HSE06 with spin-orbit coupling predicts that AuTeI in No. 14 (r2SCAN+rVV10 optimized structure) has a calculated minimum direct energy gap of 1.30 eV. Measurements on AuTeI (P21/c) find an optical gap of 0.9 eV (approximate value, spectral reflectance).